amorphous Nb61Zr39 oxide; r²SCAN+rVV10 (remark: a learned potential made the glass); gravimetric density 4.832 g/cm3; elastic modulus (E) 92.450 GPa; average cation CN 5.983; average bond distance 2.039 Å; ΔEf -3.136 eV atom⁻¹
melt-quenched amorphous As₀.₅Te₀.₃₃Sn₀.₁Sb₀.₀₇; r²SCAN+rVV10 (remark: a learned potential made the glass); specific mass 5.56 g/cm3
amorphous Si46Sn15Te39; r²SCAN+rVV10 (remark: a learned potential made the glass); gravimetric density 4.561 g/cm3; elastic modulus (E) 36.190 GPa; average atomic coordination 3.167; average bond distance 2.592 Å; ΔEf 0.029 eV atom⁻¹
melt-quenched amorphous S₀.₅Sb₀.₃₅Se₀.₀₈Ge₀.₀₇; r²SCAN+rVV10 (remark: a learned potential made the glass); specific mass 4.06 g/cm3
melt-quenched amorphous N₀.₅W₀.₃₆Si₀.₁₄; DFT (r2SCAN) (remark: a learned potential made the glass); specific mass 10.2 g/cm3
melt-quenched amorphous Se₀.₇₄Ge₀.₁₄Ga₀.₁₂; a learned potential; specific mass 4.181 g/cm3; number density 32.711 atoms/nm³; average coordination number Z 2.579
melt-quenched amorphous Zr₀.₆₉Al₀.₁₈Ti₀.₁₃O₁.₉₁; r²SCAN+rVV10 (remark: a learned potential made the glass); gravimetric density 5.035 g/cm3; elastic modulus (E) 142.496 GPa; average cation CN 6.220; average bond distance 2.072 Å; ΔEf -3.541 eV atom⁻¹
melt-quenched amorphous Se₀.₆₂As₀.₂₆Ge₀.₀₆In₀.₀₆; r²SCAN+rVV10 (remark: a learned potential made the glass); gravimetric density 4.552 g/cm3; elastic modulus (E) 16.779 GPa; average atomic coordination 2.587; average bond distance 2.464 Å; ΔEf -0.141 eV atom⁻¹
a-Zr₀.₇₃Mo₀.₁₄W₀.₁₃; DFT (r2SCAN) (remark: a learned potential made the glass); gravimetric density 8.134 g/cm3; average atomic coordination 12.527; average bond distance 3.126 Å; ΔEf 0.164 eV atom⁻¹
melt-quenched amorphous silicon aluminum oxynitride (Al/(Si+Al) = 0.49, N/(N+O) = 0.06); r²SCAN+rVV10 (remark: a learned potential made the glass); gravimetric density 2.648 g/cm3; elastic modulus (E) 104.131 GPa; average cation CN 4.139; average bond distance 1.718 Å; ΔEf -2.901 eV atom⁻¹
a-Co₀.₆₅B₀.₂Si₀.₁₅; DFT (r2SCAN) (remark: a learned potential made the glass); specific mass 7.59 g/cm3
melt-quenched amorphous Ta₀.₆Zr₀.₃₄Te₀.₀₆O₂.₃; r²SCAN+rVV10 (remark: a learned potential made the glass); gravimetric density 6.931 g/cm3; elastic modulus (E) 105.296 GPa; average cation CN 5.872; average bond distance 2.029 Å; ΔEf -3.118 eV atom⁻¹
a-W₀.₅₈B₀.₃₇Co₀.₀₅; DFT (r2SCAN) (remark: a learned potential made the glass); specific mass 15.6 g/cm3
melt-quenched amorphous Al₀.₅₄Sc₀.₂₃Si₀.₂₃O₁.₆₂; a learned potential; specific mass 2.968 g/cm3; number density 81.711 atoms/nm³; average cation coordination 4.663
amorphous Sb29Ge9Te62; r²SCAN+rVV10 (remark: a learned potential made the glass); specific mass 5.72 g/cm3
melt-quenched amorphous Te₀.₆₇Ge₀.₂₆Si₀.₀₇; r²SCAN+rVV10 (remark: a learned potential made the glass); gravimetric density 5.147 g/cm3; elastic modulus (E) 20.240 GPa; average atomic coordination 2.693; average bond distance 2.642 Å; ΔEf 0.048 eV atom⁻¹
melt-quenched amorphous Se₀.₃₄₇Te₀.₃₃₃Ge₀.₂₁Ga₀.₁₁; a learned potential; specific mass 4.832 g/cm3; number density 31.346 atoms/nm³; average coordination number Z 2.758
melt-quenched amorphous silicon calcium oxynitride (Ca/(Si+Ca) = 0.34, N/(N+O) = 0.59); r²SCAN+rVV10 (remark: a learned potential made the glass); specific mass 2.92 g/cm3
melt-quenched amorphous Se₀.₃₄As₀.₂₇Ge₀.₂₁Si₀.₁₈; r²SCAN+rVV10 (remark: a learned potential made the glass); gravimetric density 4.270 g/cm3; elastic modulus (E) 32.299 GPa; average atomic coordination 3.040; average bond distance 2.417 Å; ΔEf -0.101 eV atom⁻¹
amorphous Hf92Al8 oxide; r²SCAN+rVV10 (remark: a learned potential made the glass); gravimetric density 9.105 g/cm3; elastic modulus (E) 150.711 GPa; average cation CN 6.322; average bond distance 2.091 Å; ΔEf -3.689 eV atom⁻¹
melt-quenched amorphous silicon strontium titanium oxynitride (Sr/(Si+Sr+Ti) = 0.44, Ti/(Si+Sr+Ti) = 0.07, N/(N+O) = 0.14); a learned potential; specific mass 3.558 g/cm3; number density 67.019 atoms/nm³; average cation coordination 5.334
melt-quenched amorphous Si₀.₇₁Ba₀.₂₉O₁.₇₁; r²SCAN+rVV10 (remark: a learned potential made the glass); gravimetric density 3.463 g/cm3; elastic modulus (E) 54.305 GPa; average cation CN 4.968; average bond distance 2.138 Å; ΔEf -3.102 eV atom⁻¹
melt-quenched amorphous Al₀.₅₄Si₀.₃₆La₀.₁O₁.₆₈; r²SCAN+rVV10 (remark: a learned potential made the glass); gravimetric density 3.176 g/cm3; elastic modulus (E) 95.934 GPa; average cation CN 4.547; average bond distance 1.867 Å; ΔEf -3.175 eV atom⁻¹
melt-quenched amorphous Te-As-Ge (30 at.% As and 20 at.% Ge, balance Te); r²SCAN+rVV10 (remark: a learned potential made the glass); specific mass 5.28 g/cm3
melt-quenched amorphous Si₀.₆₁B₀.₂₆Ba₀.₀₇Ti₀.₀₆O₁.₈; r²SCAN+rVV10 (remark: a learned potential made the glass); gravimetric density 2.502 g/cm3; elastic modulus (E) 49.021 GPa; average cation CN 3.991; average bond distance 1.734 Å; ΔEf -2.919 eV atom⁻¹
a-Co₀.₆₈Fe₀.₁₈B₀.₀₉Sc₀.₀₅; DFT (r2SCAN) (remark: a learned potential made the glass); specific mass 7.95 g/cm3
amorphous As25Sn7Se68; r²SCAN+rVV10 (remark: a learned potential made the glass); gravimetric density 4.506 g/cm3; elastic modulus (E) 15.214 GPa; average atomic coordination 2.407; average bond distance 2.453 Å; ΔEf -0.076 eV atom⁻¹
melt-quenched amorphous Ta₀.₅₅Nb₀.₄₅O₂.₅; r²SCAN+rVV10 (remark: a learned potential made the glass; the cells have voids); specific mass 5.71 g/cm3
melt-quenched amorphous Ta₀.₅₈Ga₀.₄₂O₂.₀₈; r²SCAN+rVV10 (remark: a learned potential made the glass); specific mass 6.71 g/cm3
melt-quenched amorphous Ta₀.₆₁Al₀.₁₉Nb₀.₁₂Si₀.₀₈O₂.₂₇; r²SCAN+rVV10 (remark: a learned potential made the glass); specific mass 6.11 g/cm3
melt-quenched amorphous Si₀.₇₈Sc₀.₂₂O₁.₈₉; a learned potential; specific mass 2.464 g/cm3; number density 69.142 atoms/nm³; average cation coordination 4.284
melt-quenched amorphous silicon aluminum yttrium oxynitride (Al/(Si+Al+Y) = 0.3, Y/(Si+Al+Y) = 0.26, N/(N+O) = 0.23); a learned potential; specific mass 3.477 g/cm3; number density 78.832 atoms/nm³; average cation coordination 4.736